[DD-PBE0] O vacancy holding one H in amorphous Ga-Sn oxide (Ga:Sn = 1:1), EF = EC, with ½O₂ and ½H₂ as reference states (remark: a learned potential made the glass; not checked against measurements): standard deviation of the defect formation energy across sites (q = +1) = 0.33 eV
[a mean-field microkinetic model on r2SCAN+rVV10//rev-vdW-DF2 (worse than guessing on published processes)] thermal ALD of W on W(110) from WH2Cp2, then O2, then NH3, doses: 10 Pa for 2 s then 100 Pa for 10 s then 100 Pa for 10 s, with 5 s purges (remark: this model missed its lab check; the precursor already loosens a ligand as it lands; the model has no sink for the precursor's carbon, so any that stays limits growth; saturation is unsure, as dense layers rebuild the surface; self-limited growth): net areal density of W atoms added per cycle at 400 °C = 1.8 atoms/nm²
[LAK ΔSCF on r2SCAN geometries] a-In-Ga-O (cation ratio In:Ga = 2:1), O atom (neighbours Ga at 1.85 Å (which has 5 O), Ga at 2.05 Å (5 O), In at 2.18 Å (6 O), In at 2.29 Å (7 O)), defect-free, melt-quenched sample 4 (remark: not checked against measurements; a learned potential made the glass): O 1s binding energy relative to the average for oxygen in the defect-free film = 0.35 eV
[RPBE//r2SCAN+rVV10] bare TiO₂ anatase (101), reaction ZrCl4 → ZrCl3* + Cl* (dissociative adsorption), periodic cell with a 1.16 nm² cross section (remark: r2SCAN+rVV10 missed its lab check on barriers; a higher saddle may lie on the way): intrinsic activation energy (adsorbed state to transition state) = 0.36 eV, ETS relative to the separated reactants = 0.14 eV, barrier ΔE‡ to the back reaction = 0.16 eV
[LAK with a full core hole on r2SCAN geometries] amorphous phase of InGaZnO₄ (3 K/ps quench), O atom (neighbours Ga at 1.83 Å (which has 4 O), Zn at 1.98 Å (5 O), Zn at 2.02 Å (4 O), In at 2.24 Å (6 O); 2.24 Å from the defect) at an O vacancy (charge +2; the missing O was bonded to 2 Ga and 2 Zn; nearest metals Ga at 2.1 Å, Zn at 2.2 Å, Zn at 2.3 Å, Ga at 2.4 Å and In at 3.4 Å) (remark: such values missed their lab check; a learned potential made the glass): E_onset(with defect) − E_onset(without defect) for the same atom's O K-edge absorption = -0.43 eV, shift in the center of gravity of the O K-edge absorption relative to the same atom without the defect = -0.34 eV
[r2SCAN+rVV10] low-cristobalite SiO₂(101) (single-silanol coverage: 4.9 nm⁻²), band of the rock of CH3 bonded to C (the lower in wavenumber of 2 such; 4 modes per cell) at the reacting site after the step O-H* + Ru(EtCp)(dmpd) → O-Ru(dmpd)* + EtCpH (dmpd = 2,4-dimethylpentadienyl), lateral cell size 1.6 nm² (remark: not checked against measurements; the product may have lower forms): infrared intensity per cell for polarization perpendicular to the surface = 45 km/mol
[r2SCAN-D4/SMD//B3LYP-D4] aqueous cleavage of the In-O bond of In(OH)2(H2O)-OZn(OH)(H2O)2 (a cluster model of an oxide of In, Ga, Zn or Sn, such as IGZO or ITO) by oxalic acid, 3 extra explicit H2O, [etchant] = 1 M, incoming ligand coordinates to the metal first (remark: this method missed its lab check; includes the metal's uptake of water; the metal may hold too few waters; forms with a further bridge, which can be much lower, were left out): G(TS1) − G(separated reactants) for In–O formation at 25 °C = -76.4 kJ/mol, G(TS2) − ΣG(isolated reactants) for the In–O bond-forming step at 25 °C = -94.5 kJ/mol, ΔG(IM2) relative to isolated reactants (bond unbroken, new metal-bound group other than H₂O, T = 25 °C) = -127.1 kJ/mol, free energy of the third transition state (In-O bond breaking with hydrogen transfer) with respect to the isolated reactants at 25 °C = -83.1 kJ/mol
[HSE06 hybrid DFT] monoclinic HfO₂, Ti–Y complex (Ti_{Hf}–Y_{Hf}), charge 0, spin 1/2, about C1 symmetry, nucleus: O with 1 Ti at 1.87 Å, 1 Hf at 2.13 Å and 1 Y at 2.46 Å, 2.26 Å from the atom with the most spin (remark: a lower, rearranged state exists): principal component of A(¹⁷O) with the smallest absolute value = 4.36 MHz, intermediate-magnitude principal value of the ¹⁷O hyperfine tensor = 5.79 MHz, ¹⁷O principal hyperfine coupling constant (largest in magnitude) = -130 MHz, core-polarisation term of the isotropic ¹⁷O HFCC = 39.3 MHz
[RPBE//rev-vdW-DF2] elementary step SiH₂I₂(ads) → SiH₂I(ads) + I(ads) on Ni-terminated δ-Ni₂Si(100) (cell axes b < a < c) at Ni precoverage of 22.9 nm⁻², simulation cell of 1.05 nm² in the surface plane (remark: the saddle is mainly another motion than the bond's breaking; further bonds break past the saddle): ETS − E(gas-phase reactant) = -0.15 eV
[PBEsol on HSE06 geometries] HfZrO₄ [Pc], Al–La complex (Al_{Hf}–La_{Zr}), polar orthorhombic phase, Hf and Zr in alternate (001) planes, charge -1, spin 1/2, about C1 symmetry, nucleus: Al with 5 O at 1.84 to 1.98 Å, part of the defect, 1.87 Å from the atom with the most spin (remark: this charge is never the stable one; the isotropic part lacks core polarization): isotropic ²⁷Al HFCC = -8.82 MHz, b(²⁷Al) = (A∥ − A_iso)/2 = 1.01 MHz
[r2SCAN-D4/SMD//B3LYP-D4] aqueous-phase reaction of F⁻ with Si(SiH₃)(OH)₂-SiH₃ (Si cluster model) that breaks the Si-Si bond, extra explicit waters: 4, etchant: 1 M, mechanism: associative (remark: this method missed its lab check): Gibbs free energy of association of the separated reactants into the reactant complex at 25 °C = -0.2 kJ/mol, G(TS1) − G(separated reactants) for Si–F formation at 25 °C = 38.3 kJ/mol, free energy of intermediate 1 (adduct) at 25 °C with respect to the separated reactants = 23.0 kJ/mol, Gibbs free energy ΔG at 25 °C of the second transition state, in which the Si–Si bond breaks, referenced to infinitely separated reactants = 35.1 kJ/mol, ΔG(IM2) relative to isolated reactants (bond cleaved, new group on central atom, T = 25 °C) = 14.8 kJ/mol, Gibbs free energy of the product complex relative to the separated reactants at 25 °C = -88.7 kJ/mol
[r2SCAN ΔSCF on r2SCAN+rVV10 geometries] hydroxylated (0001) surface of wurtzite ZnO with 5.6 bridging OH groups per nm², surface Zn atom (bonded to 3 O, and to O of the adsorbate; 1.2 Å below the adsorbate-free surface's top heavy atom) beside the adsorbed product of the step O-Sn(NMe2)3* + H2O → O-Sn(NMe2)2(OH)* + HNMe2 (earlier: Sn(NMe2)4 binds at O-H and loses NMe2 as HNMe2), at a coverage of 0.92/nm² (remark: its lab check passed, but had no case like this; the slab has an unscreened polarization field; the slab's own field lowers the top's lines by roughly 0.2 eV against the substrate's; the product may have lower forms): XPS chemical shift of Zn 2p3/2 from the substrate component = 0.07 eV, initial-state Zn 2p3/2 chemical shift referenced to the substrate signal = -0.18 eV
[G0W0@ωB97X-D3(BJ)//ωB97X-D3(BJ)] gaseous SiHFBrI, name: bromofluoroiodosilane (remark: not checked against measurements): vertical ionization energy from occupied level 10 (counted from the HOMO, degenerate levels as one) = 21.9 eV, vertical ionization energy from occupied level 11 (counted from the HOMO, degenerate levels as one) = 24.9 eV, vertical ionization energy from occupied level 12 (counted from the HOMO, degenerate levels as one) = 37.8 eV
[r2SCAN meta-GGA] Nb₄N₃ [I4/mmm], diffusion of interstitial H, highest TS for 2D diffusion in the (001) plane, H coordination: 1 N: vibrational quantum of H for the lower of two modes orthogonal to the reaction coordinate (rigid host) = 195 meV, energy ħω of the higher of the two H modes transverse to the diffusion path (frozen lattice) = 352 meV
[r2SCAN ΔSCF on r2SCAN+rVV10 geometries] bare β-Ga2O3(010), C atom (in C3H9Si; bonded to 3 H and Si; one of 3 alike) of reacted SiHMe3 (split into C3H9Si (on O) and H (on Ga)), coverage 0.73 per nm² (remark: not checked against measurements; the surface is metastable, as it has a lower form; other products may be lower): core-level C 1s binding-energy shift (relative to C bonded to 3 H and Si in gaseous SiHMe3) = -0.16 eV, initial-state part of the C 1s shift (relative to C bonded to 3 H and Si in gaseous SiHMe3) = 0.78 eV, final-state (screening) part of the C 1s shift (relative to C bonded to 3 H and Si in gaseous SiHMe3) = -0.94 eV
[r2SCAN ΔSCF] non-crystalline In₂O₃, In atom (neighbours O at 2.06, 2.08, 2.09, 2.20 and 2.29 Å; nearest metal In at 3.00 Å; 2.47 Å from the defect) at an O vacancy (charge +2; the missing O was bonded to 4 In; nearest metals In at 2.5 Å, In at 2.5 Å, In at 2.5 Å, In at 2.7 Å and In at 3.5 Å) (remark: not checked against measurements; a learned potential made the glass; without the cell's charged background, about 0.2 eV higher per unit of positive charge): In 3d binding energy relative to the average for indium in the defect-free film = 0.06 eV
[HSE06 on r2SCAN geometries] amorphous Ga-Zn oxide (Ga:Zn = 2:1), Ga atom (neighbours O at 1.85, 1.87, 1.91 and 2.20 Å; nearest metal Ga at 2.82 Å; 4.17 Å from the defect) at an O vacancy holding one H (charge 0; as H on metal; the missing O was bonded to 2 Ga and 1 Zn; nearest metals Ga at 1.6 Å, Zn at 1.8 Å, Ga at 3.0 Å, Zn at 3.3 Å and Ga at 3.4 Å) (remark: a learned potential made the glass; this form is never the stable one in HSE06): s-channel spin population in the atom's projector augmented-wave sphere = 0.044 electrons, p component of the local spin magnetization in the PAW sphere = 0.052 electrons, nd↑ − nd↓ in the atom's PAW sphere = 0.015 electrons
[DD-r2SCAN] zircon-type HfSiO₄, vanadium incorporated on the Hf sublattice, most stable configuration of each charge state (remark: the supercell may bias an open shell's anisotropy; not checked against measurements): lowest eigenvalue of the elastic dipole tensor in charge state 0 (positive for lattice expansion) = -13.7 eV, intermediate principal elastic dipole component, charge 0 (sign convention: positive = expansive) = -11.6 eV, maximum eigenvalue of the elastic dipole tensor Pij for q = 0 (positive = expansive) = -11.6 eV
[LAK with a full core hole on r2SCAN geometries] amorphous 2:1:1 indium-gallium-zinc oxide, O atom (of a hydroxyl; neighbours In at 2.10 Å (which has 5 O), In at 2.17 Å (5 O), In at 2.27 Å (6 O); H at 0.997 Å; 1.0 Å from the defect) at interstitial H (charge +1; as a hydroxyl; nearest metals In at 2.4 Å, In at 2.5 Å, Ga at 2.6 Å, In at 2.8 Å and In at 3.0 Å) (remark: such values missed their lab check; a learned potential made the glass): E_onset(with defect) − E_onset(without defect) for the same atom's O K-edge absorption = 2.32 eV, shift in the center of gravity of the O K-edge absorption relative to the same atom without the defect = 1.06 eV
[HSE06 ΔSCF] Si₃N₄/Al₀.₂₅Ga₀.₇₅N structure with polar interfaces, Si atom (bonded to 4 N at 1.64 to 1.81 Å; 1.6 Å from the defect's centre; 4.3 Å into the amorphous Si3N4 from the interface at the N face (000-1) of Al0.25Ga0.75N) at an N dangling bond (backed by two Si) (charge -1; 3.5 Å into the amorphous Si3N4 from the interface at the N face (000-1) of Al0.25Ga0.75N) in a stack (remark: atoms' shifts narrowly missed their lab check; one small model of the interface; the frozen core made Si's shifts 12% too large in test molecules): XPS binding-energy shift of Si 2p from the same atom's defect-free value = -1.29 eV
[r2SCAN meta-GGA] amorphous 10:1:1 indium-gallium-zinc oxide, O atom (bonded to 2 In and 1 Ga; 3.18 Å from the defect) at an O vacancy (charge 0; the missing O was bonded to 2 In, 1 Ga and 1 Zn; nearest metals In at 1.4 Å, Ga at 1.7 Å, In at 2.5 Å, Zn at 2.6 Å and In at 3.5 Å) (remark: such values missed their lab check; a learned potential made the glass): ¹⁷O quadrupole coupling constant (C_Q) = 5.13 MHz, η (EFG) = 0.41
[r2SCAN ΔSCF] a-In-Ga-O (cation ratio In:Ga = 1:2), In atom (with a share of the trapped electrons; neighbours O at 2.17, 2.29, 2.31 and 2.34 Å; nearest metal Ga at 2.60 Å; 3.25 Å from the defect) at interstitial H (charge -1; as a hydroxyl; nearest metals Ga at 2.4 Å, Ga at 2.5 Å, Ga at 2.6 Å, Ga at 2.6 Å and In at 2.8 Å) (remark: not checked against measurements; a learned potential made the glass; metals trap two of the electrons, and in HSE06 such forms are almost never as stable as charge +1; includes a lasting rearrangement of the glass; without the cell's charged background, about 0.2 eV higher per unit of positive charge): In 3d binding energy relative to the average for indium in the defect-free film = -0.25 eV
[PBEsol on HSE06 geometries] monoclinic ZrO2 [P21/c], Sr on Zr's site next to Ta on Zr's site, charge 0, spin 1/2, about C1 symmetry, nucleus: Zr with 7 O at 2.04 to 2.24 Å, 3.13 Å from the atom with the most spin (remark: this charge is never the stable one; the isotropic part lacks core polarization): ⁹¹Zr anisotropic hyperfine coupling constant b (A∥ = a + 2b) = 0.15 MHz
[harmonic transition-state theory on r2SCAN+rVV10//rev-vdW-DF2] the reaction HF* → F* + H* on Si-terminated IrSi(011) (axes b < a < c) precovered with 10.2 F per nm², 1.57 nm² cell (remark: the same calculation in rev-vdW-DF2 missed its lab check on clean surfaces' barriers; the layer has a lower arrangement that the search missed; the surface itself rearranges; counts from the reactant's rearranged layer; the search may have missed a lower arrangement of the layer; may include a further rebuilding of the surface): base-10 logarithm of the reaction probability per incident gas molecule at 300 °C, if not blocked by the layer = -5.2
[r2SCAN meta-GGA] amorphous 2:3:1 indium-gallium-zinc oxide, O atom (bonded to 1 In, 1 Ga and 1 Zn; 3.01 Å from the defect) at an O vacancy with one H 2.5 Å away (charge -1; as H on metal; the missing O was bonded to 2 In, 1 Ga and 1 Zn; the metals nearest to the vacant site are In at 1.6 Å, Ga at 1.7 Å, Zn at 2.3 Å, In at 2.6 Å and In at 3.5 Å) (remark: not checked against measurements; a learned potential made the glass; metals trap two of the electrons, and in HSE06 such forms are almost never as stable as charge +1; without the cell's charged background, about 0.2 eV higher per unit of positive charge; with the core hole its sign may differ): O 1s binding energy shift in the initial-state approximation, relative to the O mean in the pristine film = -0.26 eV, change in the atom's initial-state O 1s binding energy on introducing the defect = -0.28 eV
[ωB97M-V//ωB97X-D3(BJ)] gas-phase oxidative addition Ru(CH3)Cp(CO) + CH3CH2I → Ru(C2H5)(CH3)CpI(CO) (remark: this method missed its lab check on transition metals' reaction enthalpies): reaction enthalpy ΔHr (298 K) = -97.2 kJ/mol, ΔrG(100 °C, 1 bar) = -20.1 kJ/mol, ΔrG(200 °C, 1 bar) = 0.5 kJ/mol, ΔrG(300 °C, 1 bar) = 20.9 kJ/mol, ΔrG(400 °C, 1 bar) = 41.2 kJ/mol
[HSE06 on r2SCAN geometries] diamond:Sb (Fd-3m host, 3.12% Sb occupancy of the C sites, 5.5×10²¹ dopants per cm³), neutral dopants arranged periodically, fixed undoped r2SCAN cell, without spin-orbit interaction (remark: this method missed its lab check; the Fermi level is uncertain): EF − EV = 5.190 eV
[r2SCAN + Kubo-Greenwood on PBEsol geometries] RuAl [Pm3̄m], randomly distributed Zn_Ru substitutional defects, concentration 24% on the ruthenium sublattice, 11.8 per 100 sites overall, frozen ions, orientationally averaged: residual resistivity ρ0 = 102 μΩ-cm, specific residual resistivity of the defects ρ0/c = 8.6 μΩ cm per % of sites
[LAK ΔSCF on r2SCAN geometries] a-In-Zn-O (cation ratio In:Zn = 5:1), O atom (neighbours In at 2.03 Å (which has 5 O), In at 2.06 Å (5 O), In at 2.12 Å (5 O)), defect-free, melt-quenched sample 5 (remark: not checked against measurements; a learned potential made the glass): O 1s binding energy relative to the average for oxygen in the defect-free film = -0.03 eV
[HSE06 on r2SCAN geometries] amorphous 2:1:2 indium-gallium-zinc oxide, O atom (bonded to 1 In, 1 Ga and 2 Zn at 1.88 to 2.23 Å), defect-free, melt-quenched sample 5 (remark: such values missed their lab check; a learned potential made the glass): ¹⁷O quadrupole coupling constant (C_Q) = -2.42 MHz
[HISS + transition-state theory with a kT/h prefactor] an O vacancy near the interface of amorphous Hf0.5Zr0.5O2 on amorphous SiO2, 1.2 Å into the amorphous Hf0.5Zr0.5O2 from interface 1, total charge +2, reaction: H in the O vacancy + H on a nearby anion → the vacancy + H2 (remark: one path at one site in one model; may include a change elsewhere in the stack; not checked against measurements): common logarithm of the forward rate coefficient in s⁻¹, with zero-point correction, at 125 °C = -3.1, common logarithm of the forward rate coefficient in s⁻¹, with zero-point correction, at 400 °C = 3.7, log10(k_rev/s⁻¹) with zero-point energy correction at 125 °C = -1.8, log10(k_rev/s⁻¹) with zero-point energy correction at 400 °C = 4.4
[ωB97X-D3(BJ)] vapor-phase conversion of HfI₄ and Ga(CH₃)₃ into Hf(CH₃)I₃ and Ga(CH₃)₂I by exchange of ligands: newly formed Hf–C bond distance in product 1 = 2.16 Å, Mayer bond order between the newly bonded Hf and C atoms in the first product = 1.14, net atomic charge of Hf in the first product by Hirshfeld partitioning = 0.49 e, Ga-I distance (new bond, second product) = 2.49 Å, MBO of the newly formed Ga–I bond in product 2 = 1.03, Hirshfeld charge at the Ga center of the second product = 0.47 e